{"formula": "cyclic C(CH2CH3)(O)CHCCHCHCH adsorbed on the Ru(0001) surface", "xc": "rev-vdW-DF2", "net charge of the adsorbed species by Bader analysis [e]": -0.98, "work function shift on adsorption at 1 adsorbate per 1.02 nm² [eV]": -0.71, "wavenumber of the stiffest harmonic adsorbate mode [cm-1]": 3054}